DFT results

crystal  case  functional  remark  result
NiAl(110) (clean surface)  surface Al atom (bonded to 6 Ni and 4 Al, and to Cl of the adsorbate; level with the adsorbate-free surface's top heavy atom) beside adsorbed atomic Cl, adsorbate coverage of 1.08 per nm²  r²SCAN ΔSCF on r²SCAN+rVV10 geometries  its lab check passed, but had no case like this; its calibration, in a metal, may not carry over  Al 2p3/2 binding energy (referenced to the Fermi level, calibrated to one measured line) 72.88 eV
amorphous Al2O3 surface at a coverage of 7.2 F atoms per nm²  surface Al atom (bonded to F and 3 O; 1.6 Å below the adsorbate-free surface's top heavy atom) beside intact adsorbed AlMe3, adsorbate coverage of 0.90 per nm²  PBEsol ΔSCF on r²SCAN+rVV10 geometries  its lab check passed, but had no case like this; one small patch, and a learned potential made the glass; the surface is metastable, as it has a lower form; partly dissociated, with a bond stretched by over 18%; its calibration, in a metal, may not carry over; at best metastable, as a reacted form is lower; a bond of the surface opens  Al 2p3/2 core-electron binding energy (CEBE) from the adsorbate-free substrate's vacuum level on a scale anchored to one measured line 80.86 eV
bare Al(111)  surface Al atom (bonded to 9 Al, and to Mo of the adsorbate; 0.3 Å below the adsorbate-free surface's top heavy atom) beside the adsorbed product of the step MoF6 → MoF5* + F*, coverage 0.91 per nm²  RPBE ΔSCF on r²SCAN+rVV10 geometries  its lab check passed, but had no case like this; the product may have lower forms  Al 2p3/2 binding energy (referenced to the Fermi level, calibrated to one measured line) 72.19 eV; Al 2p3/2 chemical shift referenced to the substrate's own Al 2p3/2 line -0.46 eV
α-cristobalite SiO2(101) with 4.9 single silanols per nm²  Al atom (in C3H9Al; bonded to 3 C, and to O of the surface) of the adsorbed product of the step O-SiMe3* + Al2Me6 → O-Al2Me5* + SiMe4 (earlier: SiMe3(NMe2) binds at O-H and loses NMe2 as HNMe2), coverage 0.61 per nm²  PBEsol ΔSCF on r²SCAN+rVV10 geometries  its lab check passed, but had no case like this; its calibration, in a metal, may not carry over; the product may have lower forms  Al 2p3/2 core-electron binding energy (CEBE) from the adsorbate-free substrate's vacuum level on a scale anchored to one measured line 78.73 eV